Simulation summary

(010)-oriented MnGe3O8 surface [Immm, No. 71] by DFT (r2SCAN) -> surface energy 1.08 J/m2
(101)-oriented ordered In0.4Al0.6Sb surface [I-4m2, No. 119] by r²SCAN+rVV10 (remark: may be polar) -> surface energy 0.75 J/m2
(30-1)-oriented ordered ZnSnAs1.5P0.5 surface [C2, No. 5] by r²SCAN+rVV10 -> surface energy 0.87 J/m2
(10-2)-oriented ordered Hg0.25Zn0.75Sb2 surface [P21, No. 4] by r²SCAN+rVV10 -> surface energy 0.45 J/m2
(100)-oriented Rb2HfO3 surface [Cmcm, No. 63] by DFT (r2SCAN) -> surface energy 0.45 J/m2
DyNi3Al9 [R32], (02-21) surface, no spin by DFT (r2SCAN) -> surface energy 1.68 J/m2
AgOCN (silver isocyanate) [P21/m, No. 11], (001) slab by r²SCAN+rVV10 -> surface energy 0.37 J/m2
ZrPtGe [F-43m], (331) surface by DFT (r2SCAN) (remark: may be polar) -> surface energy 2.06 J/m2
(01-12)-oriented Mg3AlHfTi3N8 surface [R-3m, No. 166] by DFT (PBEsol) -> surface energy 1.28 J/m2
(0001)-oriented ordered Ge0.75Si0.25O2 surface [P32, No. 145] by DFT (r2SCAN) -> surface energy 1.22 J/m2
(01-12)-oriented CsKSb surface [R-3m, No. 166] by DFT (r2SCAN) -> surface energy 0.23 J/m2
Cs2AlRe(CN)6 [Fm-3m], (410) surface by r²SCAN+rVV10 -> surface energy 0.81 J/m2
(10-10)-oriented TaNb2Mo3 surface [P-3m1, No. 164] by DFT (r2SCAN) -> surface energy 3.04 J/m2
(110)-oriented Mg2RuPtIn2 surface [P42/nnm, No. 134] by DFT (r2SCAN) -> surface energy 1.13 J/m2
(310)-oriented AgTe3 surface [Im-3m, No. 229] by r²SCAN+rVV10 (remark: perhaps lowered by a distortion) -> surface energy 0.39 J/m2
(2-1-12)-oriented PbSb2O6-type strontium metaantimonate surface [P-31m, No. 162] by DFT (r2SCAN) -> surface energy 1.08 J/m2